DFT results

1. Ti4GeSiC2 [P-6m2]: r²SCAN electronic density of states at the Fermi level N(E_F) 0.37 per eV per atom